DFT results

r2SCAN gives ZrPd3In2 (P4/mmm) an absorption cross section per unit volume of a small sphere in water from 400 to 700 nm of 20 μm²/μm³ and an absorption cross section per unit volume of a small sphere in water from 700 to 1350 nm of 5.5 μm²/μm³.
r2SCAN predicts that MgAg2Zn2 (P4/mbm) has an absorption cross section per unit volume of a small sphere in water from 400 to 700 nm of 9.5 μm²/μm³ and an absorption cross section per unit volume of a small sphere in water from 700 to 1350 nm of 3.2 μm²/μm³.